DFT results

Calculations on interstitial C at the Σ7 (321)[-111] symmetric tilt grain boundary in bcc W (one C atom per 0.38 nm² of boundary, pulled along its normal at 0 K with the lateral lattice held, 60-site bicrystal 5.5 Å across at its narrowest with boundaries 13 Å apart, strain counted from the clean bicrystal's length) with r²SCAN yield a distance between the C-W neighbours that the load stretches most (at the highest stress) of 3.50 Å, a radius of the largest void at peak stress, measured to the nearest nucleus of 2.4 Å and a maximum interatomic lateral slip at the point of maximum stress of 0.5 Å.